low-density a-InGaZnO$_{4}$ model with ρ = 5.24 g·cm⁻³, O atom (bonded to 2 Ga and 1 Zn; 2.88 Å from the defect) at interstitial H (charge -1; as a hydroxyl; nearest metals In at 2.6 Å, Zn at 2.6 Å, Ga at 3.0 Å, Ga at 3.0 Å and Ga at 3.1 Å)
functional: DFT (r2SCAN)
remark: not checked against measurements; a learned potential made the glass; metals trap two of the electrons, and in HSE06 such forms are almost never as stable as charge +1; without the cell's charged background, about 0.2 eV higher per unit of positive charge; with the core hole its sign may differ
initial-state O 1s core-level shift (CLS) from the mean O binding energy in the defect-free film: 0.07 eV
initial-state chemical shift of the O 1s XPS binding energy from the same atom's defect-free value: 0.05 eV